First-principles data

Crystal & Symmetry & Functional & Electron density-of-states effective mass [m_e] & Conduction band effective density of states N_c at 300 K [cm⁻³] & CB1–CB2 separation [eV] & m_h* [m_e] & DOS effective mass m*_DOS (holes) [m_e] & 300 K effective density of valence-band states N_V [cm⁻³] \\
\hline
Cu2 Li1 Na1 O4 & Cm, no. 8 & r²SCAN & 3.7 & 1.8e+20 & 0.82 & 4.4 & 12 & 1.1e+21 \\